Relaxed structures from a DFT study of Ga on Si's site at the C core of the Frank partial of vacancy type in SiC (P63mc)

They can include metastable forms and reference structures, such as a clean host or a free molecule. Learned potentials proposed many of the starting structures, and made any amorphous part.

The defect in the dipole's cell (C360GaSi359, charge +2, net moment 1 μB), relaxed in r2SCAN:
720
Lattice="15.9459 -19.0004 0.0069 16.0182 19.0004 0.1043 0 0 12.3107" pbc="T T T"
Si 17.695 -13.538 0.03
C 17.715 -11.625 0.036
Si 19.48 -8.423 0.046
Si 12.589 -3.371 0.035
Si 3.525 0.337 0.018
C 3.56 2.265 0.027
Si 21.263 -10.86 0.059
C 21.259 -8.981 0.054
C 19.493 -6.54 0.054
Si 21.248 -5.858 0.062
C 16.054 -4.067 0.06
C 21.266 -3.995 0.076
Si 17.815 -3.439 0.076
C 17.889 -1.566 0.11
C 12.71 -1.543 0.091
Si 11.008 -0.896 0.109
Si 16.153 -0.941 0.103
Si 21.367 -0.912 0.126
C 11.031 0.874 0.118
C 16.121 0.924 0.128
Si 14.385 1.54 0.116
Si 5.351 2.981 0.07
C 8.933 2.965 0.097
C 14.282 3.399 0.103
C 19.485 3.421 0.122
Si 10.714 3.754 0.096
Si 21.242 3.987 0.124
Si 16.026 4.052 0.107
C 5.36 4.917 0.061
C 10.681 5.608 0.086
Si 7.107 5.773 0.074
C 21.269 5.848 0.09
C 16.004 5.926 0.093
Si 12.455 6.376 0.087
Si 17.767 6.57 0.092
C 7.126 7.67 0.064
C 12.47 8.251 0.076
Si 10.663 8.686 0.071
Si 19.538 1.551 0.181
C 21.273 0.916 0.272
Ga 9.1 1.047 0.3
C 8.057 -3.393 1.322
C 25.259 0.461 1.345
Si 8.003 -5.288 1.416
C 16.761 -16.743 1.532
C 13.226 -14.042 1.518
Si 15.02 -13.486 1.541
C 9.73 -11.113 1.508
Si 13.287 -10.835 1.534
C 13.278 -8.946 1.538
C 7.952 -8.406 1.48
Si 11.53 -8.178 1.515
C 11.548 -6.3 1.515
C 6.186 -5.683 1.476
Si 9.882 -3.104 1.532
C 2.649 -2.887 1.478
Si 4.478 -2.289 1.478
Si 24.235 -1.103 1.53
Si 0.752 0.334 1.503
Si 27.18 0.528 1.492
C 18.602 -14.179 1.572
Si 20.38 -13.469 1.595
C 15.042 -11.572 1.553
C 20.396 -11.557 1.595
Si 18.602 -10.977 1.579
C 18.604 -9.085 1.58
C 23.931 -8.739 1.599
Si 16.837 -8.455 1.567
Si 22.126 -8.293 1.595
C 16.86 -6.569 1.577
C 22.129 -6.429 1.6
Si 13.366 -5.857 1.55
Si 18.624 -5.933 1.593
Si 23.877 -5.705 1.593
C 18.663 -4.063 1.612
C 13.43 -4.007 1.575
C 23.855 -3.886 1.588
Si 15.211 -3.43 1.599
Si 20.412 -3.401 1.62
Si 25.507 -2.974 1.587
C 29.117 -2.934 1.574
C 15.297 -1.564 1.633
Si 13.574 -0.935 1.63
C 4.434 -0.331 1.572
C 30.877 -0.304 1.58
Si 11.81 1.484 1.646
C 6.298 2.382 1.621
C 27.357 2.516 1.576
Si 2.627 2.905 1.557
Si 29.175 3.025 1.603
C 11.657 3.301 1.637
Si 8.012 3.359 1.636
C 16.887 3.435 1.649
Si 23.87 3.795 1.568
Si 13.399 3.98 1.638
C 8.011 5.249 1.633
C 23.927 5.64 1.58
C 13.363 5.831 1.628
C 18.635 5.93 1.634
Si 25.748 5.991 1.6
Si 9.772 6.108 1.624
Si 15.122 6.533 1.629
Si 20.411 6.505 1.626
C 9.798 7.985 1.613
Si 7.984 8.388 1.605
C 15.124 8.42 1.616
C 20.417 8.389 1.608
Si 23.994 8.704 1.594
Si 13.332 8.941 1.612
Si 18.657 9.077 1.611
C 13.326 10.84 1.599
C 18.651 10.98 1.599
Si 11.518 11.301 1.595
Si 22.211 11.399 1.593
Si 16.866 11.635 1.598
C 11.506 13.214 1.585
C 16.857 13.561 1.588
Si 13.226 14.088 1.581
Si 18.654 14.18 1.588
Si 14.973 16.756 1.577
C 20.502 -1.542 1.657
C 10.023 -1.274 1.684
Si 18.746 -0.937 1.654
C 13.554 0.909 1.654
C 18.694 0.927 1.706
Si 16.958 1.559 1.67
C 22.084 3.358 1.668
Si 18.636 4.054 1.656
C 8.8 -0.324 1.838
Si 22.164 1.514 1.851
Si 6.105 0.473 2.014
C 7.495 -0.769 2.133
Si 7.228 -2.614 2.821
Si 24.474 1.272 2.828
C 14.028 -16.692 3.039
C 10.612 -8.702 3.05
Si 8.862 -7.888 3.017
C 8.864 -5.994 2.978
Si 5.331 -4.959 3.016
C 5.378 -2.991 2.996
C 1.667 -0.315 3.049
Si 15.851 -16.09 3.068
C 15.903 -14.168 3.082
Si 17.695 -13.538 3.107
Si 12.374 -13.306 3.056
C 17.716 -11.625 3.114
C 12.384 -11.395 3.069
Si 15.94 -10.968 3.096
Si 21.26 -10.86 3.138
Si 10.638 -10.591 3.05
C 15.945 -9.076 3.1
C 21.258 -8.981 3.132
Si 14.19 -8.38 3.083
Si 19.479 -8.423 3.123
Si 24.806 -8.034 3.137
C 14.218 -6.504 3.091
C 19.493 -6.54 3.132
C 24.81 -6.165 3.132
Si 16.002 -5.937 3.115
Si 21.248 -5.858 3.14
Si 10.696 -5.627 3.051
Si 26.531 -5.266 3.13
C 16.054 -4.067 3.136
C 10.76 -3.767 3.075
Si 12.594 -3.373 3.115
Si 23.003 -3.312 3.125
C 26.503 -3.338 3.125
Si 28.163 -2.334 3.108
C 23.164 -1.417 3.098
C 28.055 -0.273 3.058
Si 3.463 0.326 3.095
Si 29.944 0.356 3.111
C 3.551 2.266 3.103
Si 5.338 3.02 3.145
C 24.689 3.089 3.089
Si 26.534 3.318 3.12
C 5.351 4.935 3.136
C 26.595 5.238 3.139
Si 23.069 6.32 3.129
C 7.123 7.674 3.148
C 23.075 8.193 3.132
Si 10.663 8.686 3.149
Si 21.322 8.947 3.144
C 10.67 10.564 3.136
C 21.311 10.842 3.135
C 15.982 10.982 3.139
Si 14.181 11.552 3.135
Si 19.547 11.585 3.137
C 14.158 13.494 3.123
C 19.546 13.512 3.127
Si 15.938 14.188 3.125
C 15.909 16.118 3.118
Si 17.725 16.755 3.126
C 21.266 -3.995 3.153
Si 17.816 -3.439 3.153
C 17.889 -1.566 3.185
C 12.738 -1.543 3.175
Si 11.046 -0.92 3.193
Si 16.153 -0.941 3.176
Si 21.367 -0.912 3.203
C 11.03 0.877 3.207
C 16.121 0.924 3.203
Si 14.386 1.54 3.19
C 8.954 2.842 3.176
C 14.282 3.399 3.179
C 19.485 3.42 3.2
Si 10.729 3.741 3.174
Si 21.242 3.987 3.201
Si 16.026 4.052 3.184
C 10.678 5.595 3.164
Si 7.102 5.781 3.159
C 21.269 5.848 3.167
C 16.004 5.926 3.17
Si 12.456 6.372 3.164
Si 17.767 6.57 3.169
C 12.469 8.249 3.154
C 17.769 8.464 3.153
Si 15.994 9.077 3.152
C 21.273 0.916 3.349
Si 9.236 1.005 3.292
Si 19.538 1.551 3.258
C 8.055 -3.394 4.401
C 25.259 0.461 4.422
Si 8.005 -5.288 4.498
Si 6.115 0.45 4.489
C 16.76 -16.744 4.612
C 13.226 -14.042 4.595
Si 15.02 -13.486 4.618
C 15.042 -11.572 4.63
C 9.73 -11.113 4.586
Si 13.287 -10.835 4.612
C 13.279 -8.946 4.616
Si 16.837 -8.455 4.645
C 7.952 -8.407 4.558
Si 11.531 -8.179 4.593
C 11.551 -6.302 4.593
Si 13.368 -5.858 4.628
C 6.187 -5.684 4.553
Si 9.874 -3.084 4.599
C 2.64 -2.891 4.555
Si 4.463 -2.292 4.552
Si 24.235 -1.103 4.607
C 4.392 -0.334 4.632
Si 0.752 0.333 4.59
Si 27.18 0.528 4.57
Si 2.626 2.905 4.638
Si 23.869 3.794 4.646
C 18.6 -14.179 4.651
Si 20.378 -13.471 4.679
C 20.394 -11.559 4.675
Si 18.601 -10.978 4.657
C 18.604 -9.085 4.658
C 23.932 -8.74 4.677
Si 22.126 -8.293 4.673
C 16.86 -6.569 4.654
C 22.129 -6.429 4.677
Si 18.625 -5.933 4.671
Si 23.877 -5.705 4.671
C 18.663 -4.062 4.689
C 13.435 -4.008 4.653
C 23.855 -3.886 4.666
Si 15.216 -3.431 4.677
Si 20.412 -3.401 4.698
Si 25.507 -2.974 4.665
C 29.117 -2.934 4.653
C 15.309 -1.565 4.713
C 20.502 -1.542 4.734
C 10.023 -1.242 4.74
Si 13.592 -0.936 4.711
Si 18.746 -0.937 4.73
C 30.877 -0.305 4.663
C 13.564 0.908 4.731
Si 11.83 1.488 4.739
Si 16.958 1.559 4.747
C 6.283 2.402 4.692
C 27.357 2.516 4.653
Si 29.174 3.025 4.68
Si 8.01 3.323 4.712
C 11.664 3.3 4.717
C 16.887 3.435 4.726
C 22.084 3.358 4.746
Si 13.406 3.982 4.717
Si 18.636 4.054 4.734
C 8.018 5.22 4.697
C 23.926 5.64 4.658
C 13.364 5.831 4.706
C 18.635 5.93 4.712
Si 25.748 5.991 4.678
Si 9.773 6.1 4.7
Si 15.123 6.533 4.706
Si 20.411 6.505 4.704
C 9.798 7.979 4.69
Si 7.984 8.388 4.683
C 15.124 8.42 4.694
C 20.417 8.388 4.686
Si 23.994 8.703 4.672
Si 13.332 8.94 4.69
Si 18.657 9.076 4.69
C 13.326 10.839 4.677
C 18.65 10.979 4.679
Si 11.518 11.3 4.673
Si 22.211 11.399 4.672
Si 16.866 11.634 4.677
C 11.506 13.214 4.663
C 16.855 13.559 4.666
Si 13.226 14.088 4.659
Si 18.651 14.177 4.665
Si 14.972 16.755 4.656
C 8.811 -0.213 4.836
C 18.694 0.926 4.783
Si 22.164 1.514 4.928
C 7.466 -0.701 5.137
Si 7.232 -2.55 5.867
Si 24.474 1.272 5.906
C 14.027 -16.692 6.116
Si 15.85 -16.089 6.146
Si 12.375 -13.306 6.133
C 12.384 -11.395 6.147
Si 10.639 -10.591 6.128
C 10.613 -8.703 6.127
Si 8.864 -7.889 6.094
C 8.868 -5.996 6.054
Si 10.697 -5.622 6.123
Si 5.338 -4.948 6.09
C 10.761 -3.758 6.141
C 5.385 -2.972 6.067
C 1.692 -0.311 6.133
C 28.054 -0.273 6.136
C 15.902 -14.167 6.16
Si 17.693 -13.538 6.185
C 17.714 -11.625 6.191
Si 15.94 -10.967 6.174
Si 21.262 -10.862 6.214
C 15.945 -9.076 6.178
C 21.26 -8.982 6.209
Si 14.191 -8.38 6.16
Si 19.48 -8.424 6.201
Si 24.807 -8.033 6.215
C 14.219 -6.505 6.169
C 19.494 -6.54 6.209
C 24.811 -6.165 6.209
Si 16.002 -5.937 6.193
Si 21.248 -5.858 6.217
Si 26.531 -5.265 6.208
C 16.056 -4.067 6.215
C 21.266 -3.995 6.231
Si 12.597 -3.371 6.189
Si 17.817 -3.439 6.231
Si 23.002 -3.312 6.203
C 26.502 -3.338 6.202
Si 28.162 -2.334 6.186
C 12.745 -1.542 6.247
C 23.163 -1.417 6.176
Si 3.514 0.336 6.173
Si 29.942 0.356 6.19
C 3.556 2.265 6.182
Si 5.345 2.984 6.225
C 24.689 3.089 6.167
Si 26.534 3.318 6.197
C 5.355 4.919 6.215
C 26.595 5.238 6.217
C 10.679 5.593 6.242
Si 7.105 5.764 6.231
C 21.269 5.848 6.245
C 16.004 5.926 6.248
Si 23.069 6.32 6.206
Si 12.457 6.371 6.243
Si 17.767 6.57 6.247
C 7.126 7.663 6.22
C 12.469 8.248 6.231
C 23.075 8.194 6.21
C 17.769 8.464 6.232
Si 10.663 8.684 6.226
Si 21.322 8.948 6.222
Si 15.994 9.078 6.23
C 10.67 10.563 6.213
C 21.312 10.842 6.213
C 15.982 10.982 6.218
Si 14.182 11.552 6.213
Si 19.549 11.588 6.214
C 14.158 13.494 6.201
C 19.55 13.518 6.204
Si 15.939 14.189 6.203
C 15.912 16.121 6.197
Si 17.73 16.759 6.205
C 17.893 -1.567 6.264
Si 11.054 -0.914 6.256
Si 16.159 -0.942 6.256
Si 21.367 -0.912 6.281
C 11.046 0.882 6.286
C 16.125 0.923 6.282
Si 9.248 1.004 6.346
Si 14.392 1.541 6.271
Si 19.537 1.55 6.336
C 8.956 2.837 6.257
C 14.284 3.399 6.258
C 19.485 3.42 6.277
Si 10.729 3.74 6.255
Si 21.242 3.987 6.279
Si 16.028 4.053 6.262
C 21.273 0.916 6.427
C 8.064 -3.389 7.457
C 25.259 0.461 7.5
C 7.953 -8.406 7.636
C 6.19 -5.679 7.629
Si 8.008 -5.284 7.567
C 2.65 -2.884 7.633
Si 4.479 -2.283 7.627
Si 27.18 0.529 7.648
C 16.76 -16.743 7.688
C 18.6 -14.178 7.727
C 13.226 -14.042 7.674
Si 15.02 -13.486 7.697
Si 20.376 -13.467 7.749
C 15.042 -11.571 7.708
C 20.394 -11.557 7.749
C 9.73 -11.113 7.664
Si 18.6 -10.977 7.734
Si 13.287 -10.835 7.69
C 18.604 -9.085 7.736
C 13.278 -8.945 7.694
Si 16.837 -8.455 7.722
Si 11.53 -8.178 7.67
C 16.86 -6.569 7.733
C 11.55 -6.299 7.667
Si 13.368 -5.858 7.705
Si 18.625 -5.933 7.749
Si 23.877 -5.705 7.748
C 13.435 -4.008 7.729
C 23.855 -3.886 7.743
Si 9.884 -3.089 7.67
Si 25.507 -2.973 7.742
C 29.117 -2.934 7.731
Si 24.235 -1.103 7.685
C 4.438 -0.324 7.722
C 30.877 -0.304 7.738
Si 0.752 0.334 7.66
C 27.357 2.516 7.731
Si 2.626 2.906 7.712
Si 23.869 3.794 7.724
C 23.927 5.64 7.736
Si 23.994 8.704 7.75
Si 11.518 11.3 7.75
Si 22.212 11.401 7.748
C 11.506 13.214 7.74
C 16.858 13.562 7.744
Si 13.226 14.088 7.737
Si 18.655 14.182 7.742
Si 14.973 16.756 7.733
C 23.932 -8.74 7.753
Si 22.126 -8.293 7.751
C 22.129 -6.429 7.755
C 18.663 -4.063 7.768
Si 15.216 -3.431 7.755
Si 20.412 -3.401 7.776
C 15.312 -1.566 7.79
C 20.503 -1.542 7.813
C 10.052 -1.251 7.806
Si 13.595 -0.936 7.788
Si 18.746 -0.938 7.81
C 13.569 0.908 7.81
Si 11.837 1.488 7.819
Si 16.959 1.559 7.827
C 6.292 2.39 7.772
Si 29.174 3.025 7.758
Si 8.015 3.323 7.791
C 11.665 3.3 7.796
C 16.888 3.435 7.805
C 22.084 3.358 7.823
Si 13.407 3.982 7.796
Si 18.636 4.054 7.812
C 8.018 5.219 7.774
C 13.364 5.832 7.784
C 18.635 5.93 7.789
Si 25.748 5.991 7.756
Si 9.773 6.1 7.778
Si 15.123 6.533 7.784
Si 20.411 6.505 7.781
C 9.798 7.979 7.767
Si 7.984 8.388 7.756
C 15.124 8.42 7.771
C 20.417 8.389 7.764
Si 13.332 8.94 7.768
Si 18.658 9.078 7.767
C 13.326 10.839 7.754
C 18.651 10.981 7.756
Si 16.867 11.636 7.754
C 8.85 -0.244 7.857
C 18.694 0.926 7.862
Si 22.164 1.514 8.006
Si 6.118 0.482 8.128
C 7.528 -0.717 8.152
Si 7.25 -2.59 8.931
Si 24.474 1.272 8.983
C 8.864 -5.989 9.133
C 5.396 -2.968 9.143
C 14.028 -16.692 9.194
Si 15.852 -16.089 9.224
C 15.903 -14.167 9.238
Si 12.374 -13.305 9.211
C 12.384 -11.395 9.224
Si 10.638 -10.59 9.205
C 10.612 -8.701 9.204
Si 14.19 -8.38 9.238
Si 8.863 -7.885 9.172
C 14.218 -6.504 9.247
Si 10.697 -5.626 9.2
Si 5.34 -4.949 9.168
C 10.763 -3.764 9.216
C 1.676 -0.313 9.207
C 28.056 -0.272 9.214
Si 3.475 0.33 9.25
C 24.689 3.089 9.244
Si 17.696 -13.538 9.263
C 17.716 -11.625 9.269
Si 15.94 -10.967 9.252
Si 21.26 -10.86 9.291
C 15.945 -9.076 9.256
C 21.258 -8.981 9.287
Si 19.479 -8.423 9.279
Si 24.806 -8.034 9.292
C 19.493 -6.54 9.287
C 24.81 -6.165 9.287
Si 16.002 -5.937 9.271
Si 21.248 -5.858 9.295
Si 26.531 -5.266 9.285
C 16.054 -4.067 9.294
C 21.266 -3.995 9.309
Si 12.599 -3.374 9.267
Si 17.816 -3.439 9.31
Si 23.002 -3.312 9.28
C 26.503 -3.337 9.28
Si 28.163 -2.334 9.264
C 17.89 -1.567 9.343
C 12.753 -1.546 9.324
C 23.164 -1.417 9.254
Si 11.069 -0.92 9.327
Si 16.155 -0.942 9.337
Si 29.945 0.356 9.268
C 3.554 2.269 9.258
C 8.956 2.836 9.334
Si 5.338 3.028 9.298
Si 26.534 3.318 9.275
C 14.283 3.399 9.337
Si 10.732 3.741 9.334
Si 16.027 4.053 9.341
C 5.351 4.939 9.288
C 26.595 5.239 9.295
C 10.678 5.595 9.319
Si 7.103 5.781 9.301
C 21.269 5.848 9.323
C 16.004 5.926 9.326
Si 23.069 6.32 9.284
Si 12.456 6.372 9.321
Si 17.767 6.57 9.325
C 7.124 7.674 9.292
C 12.469 8.249 9.309
C 23.075 8.194 9.287
C 17.769 8.465 9.309
Si 10.663 8.685 9.303
Si 21.323 8.949 9.299
Si 15.994 9.078 9.308
C 10.67 10.564 9.29
C 21.313 10.844 9.29
C 15.982 10.983 9.295
Si 14.182 11.553 9.291
Si 19.55 11.589 9.292
C 14.159 13.495 9.278
C 19.553 13.52 9.281
Si 15.939 14.19 9.281
C 15.913 16.12 9.274
Si 17.73 16.757 9.281
Si 21.367 -0.912 9.359
C 11.047 0.875 9.359
C 16.124 0.924 9.361
Si 9.258 1.005 9.419
Si 14.391 1.54 9.352
Si 19.538 1.55 9.414
C 19.485 3.42 9.356
Si 21.242 3.987 9.357
C 21.273 0.916 9.505
C 8.056 -3.372 10.547
Si 8.003 -5.278 10.649
Si 6.151 0.477 10.626
C 25.259 0.461 10.578
C 9.73 -11.112 10.741
C 7.952 -8.406 10.712
Si 11.53 -8.178 10.748
C 11.549 -6.299 10.747
C 6.189 -5.678 10.708
Si 9.884 -3.109 10.748
C 2.652 -2.885 10.709
Si 4.479 -2.282 10.706
Si 0.757 0.334 10.745
Si 27.18 0.529 10.725
C 16.762 -16.743 10.767
C 18.603 -14.179 10.807
C 13.226 -14.041 10.751
Si 15.02 -13.486 10.774
Si 20.381 -13.47 10.835
C 15.042 -11.571 10.786
C 20.396 -11.558 10.83
Si 18.602 -10.978 10.812
Si 13.287 -10.834 10.767
C 18.604 -9.085 10.813
C 13.278 -8.945 10.771
C 23.931 -8.739 10.831
Si 16.837 -8.455 10.8
Si 22.126 -8.293 10.828
C 16.86 -6.569 10.81
C 22.129 -6.429 10.832
Si 13.367 -5.858 10.784
Si 18.624 -5.933 10.827
Si 23.877 -5.705 10.826
C 18.663 -4.063 10.845
C 13.432 -4.008 10.81
C 23.855 -3.886 10.821
Si 15.213 -3.43 10.834
Si 25.507 -2.974 10.82
C 29.118 -2.934 10.808
Si 24.235 -1.103 10.763
C 8.815 -0.358 10.8
C 4.425 -0.323 10.789
C 30.88 -0.304 10.818
C 6.285 2.414 10.842
C 27.357 2.517 10.809
Si 2.629 2.905 10.794
Si 29.174 3.025 10.836
Si 23.87 3.795 10.801
C 8.012 5.244 10.837
C 23.927 5.64 10.814
Si 25.748 5.992 10.833
C 9.798 7.985 10.843
Si 7.984 8.388 10.834
C 15.124 8.42 10.849
C 20.417 8.389 10.841
Si 23.994 8.704 10.827
Si 13.332 8.941 10.845
Si 18.658 9.078 10.845
C 13.326 10.84 10.832
C 18.652 10.982 10.833
Si 11.518 11.301 10.828
Si 22.212 11.402 10.826
Si 16.867 11.636 10.832
C 11.506 13.215 10.818
C 16.859 13.562 10.821
Si 13.227 14.088 10.815
Si 18.656 14.182 10.82
Si 14.974 16.756 10.811
Si 20.412 -3.401 10.854
C 15.302 -1.564 10.872
C 20.502 -1.542 10.891
C 10.028 -1.268 10.853
Si 13.581 -0.934 10.874
Si 18.745 -0.937 10.888
C 13.56 0.91 10.887
C 18.694 0.926 10.94
Si 11.817 1.485 10.909
Si 16.958 1.559 10.905
C 11.66 3.302 10.875
Si 8.011 3.352 10.867
C 16.887 3.435 10.882
C 22.084 3.358 10.901
Si 13.401 3.981 10.874
Si 18.636 4.054 10.89
C 13.363 5.832 10.862
C 18.635 5.93 10.867
Si 9.772 6.107 10.854
Si 15.122 6.533 10.862
Si 20.411 6.505 10.859
Si 22.164 1.514 11.084
C 7.56 -0.655 11.334
Si 7.254 -2.565 12.049
Si 24.474 1.272 12.061
Si 8.862 -7.887 12.248
C 8.863 -5.993 12.209
Si 5.341 -4.947 12.248
C 5.397 -2.964 12.225
C 14.027 -16.692 12.271
Si 15.851 -16.089 12.301
C 15.903 -14.167 12.315
Si 12.374 -13.306 12.289
C 12.384 -11.395 12.302
Si 15.94 -10.967 12.329
Si 10.638 -10.59 12.283
C 15.945 -9.076 12.334
C 10.612 -8.701 12.282
Si 14.19 -8.38 12.316
C 14.218 -6.504 12.324
Si 16.001 -5.937 12.349
Si 10.694 -5.626 12.281
C 10.755 -3.765 12.301
Si 28.163 -2.334 12.341
C 23.164 -1.417 12.332
C 1.7 -0.311 12.287
C 28.054 -0.272 12.291
Si 29.942 0.356 12.344
C 24.689 3.089 12.322
Si 24.806 -8.034 12.37
C 24.81 -6.165 12.365
Si 26.531 -5.266 12.363
Si 23.003 -3.312 12.358
C 26.502 -3.338 12.358
Si 26.535 3.318 12.353
C 26.595 5.239 12.372
Si 23.069 6.32 12.362
C 23.075 8.194 12.365
C 17.769 8.464 12.386
Si 21.322 8.948 12.376
Si 15.993 9.078 12.385
C 10.669 10.565 12.368
C 21.312 10.843 12.367
C 15.982 10.983 12.372
Si 14.182 11.553 12.368
Si 19.55 11.589 12.37
C 14.159 13.495 12.356
C 19.553 13.521 12.359
Si 15.94 14.19 12.358
C 15.915 16.122 12.351
Si 17.735 16.761 12.36
